Calculated properties

Q: What does r²SCAN-D4//ωB97X-D3(BJ) give for the gas-phase dissociative electron attachment e⁻ + Ge(OEt) → Ge⁻ + OEt (remark: not checked against measurements; a structure keeps a stray imaginary mode)?
A: The thermochemical reaction threshold ΔE(0 K) is 2.15 eV.

Task: estimate the r²SCAN-D4//ωB97X-D3(BJ) result for the gas-phase dissociative electron attachment e⁻ + SiHMeCl → SiMeCl + H⁻ (remark: not checked against measurements).
Answer: thermochemical reaction threshold ΔE(0 K) 1.98 eV

Q: What does CCSD(T)//ωB97X-D3(BJ) give for the gas-phase dissociative electron attachment e⁻ + Mg(tBu)Cl → Mg(tBu) + Cl⁻ (remark: not checked against measurements)?
A: The thermochemical reaction threshold ΔE(0 K) is 1.30 eV.

Q: What does ωB97M-V//ωB97X-D3(BJ) give for the gas-phase dissociative ionization e⁻ + CoCl2(SMe2) → CoCl2 + Me2S⁺ + 2 e⁻ (remark: not checked against measurements)?
A: The thermochemical reaction threshold ΔE(0 K) is 9.54 eV.